DFT results

- La2Pd5Cu2In [P4/mbm]: r2SCAN meta-GGA width of hyperbolic range 0.00 eV, mean interband ε2 from 800 to 2500 nm 35
- LaPd4In2Al [R-3m]: r2SCAN meta-GGA width of hyperbolic range 0.00 eV, mean interband ε2 from 800 to 2500 nm 32
- NiSc6S4 [Cmcm]: r2SCAN meta-GGA width of hyperbolic range 0.00 eV, mean interband ε2 from 800 to 2500 nm 33
- PdInGa3 [P21/m]: r2SCAN meta-GGA width of hyperbolic range 0.00 eV, mean interband ε2 from 800 to 2500 nm 69
- Sc2AgGa2 [C2/m]: r2SCAN meta-GGA width of hyperbolic range 0.00 eV, mean interband ε2 from 800 to 2500 nm 38
- Zn3Al13 [Amm2]: r2SCAN meta-GGA width of hyperbolic range 0.00 eV, mean interband ε2 from 800 to 2500 nm 46
- Ag3SiSe4 [I-42m]: r2SCAN+rVV10 width of hyperbolic range 0.00 eV, mean interband ε2 from 800 to 2500 nm 7.2
- La3PdAu3 [Imm2]: r2SCAN meta-GGA width of hyperbolic range 0.00 eV, mean interband ε2 from 800 to 2500 nm 39
- La2RuAu3Al4 [P-4m2]: r2SCAN meta-GGA width of hyperbolic range 0.00 eV, mean interband ε2 from 800 to 2500 nm 39
- Nb6MoIr [Amm2]: r2SCAN meta-GGA width of hyperbolic range 0.00 eV, mean interband ε2 from 800 to 2500 nm 69
- Y2Au2Pb [P42/mnm]: r2SCAN meta-GGA width of hyperbolic range 0.00 eV, mean interband ε2 from 800 to 2500 nm 47
- ordered MgPdIn0.5Ga0.5 [Pmc21]: r2SCAN meta-GGA width of hyperbolic range 0.00 eV, mean interband ε2 from 800 to 2500 nm 43